Simulation summary

We ran PBEsol+DMFT at 600 K on CrLiRb₂F₆ [Fm-3m] (double counting: following, kelvin: 600) and found that its mean lasting moment of the Cr atoms by DMFT is 2.9 μB.
When Li3CrF6 [R3] (double counting: following, kelvin: 600) is calculated with PBEsol+DMFT at 600 K, the mean lasting moment of the Cr atoms by DMFT is 2.9 μB.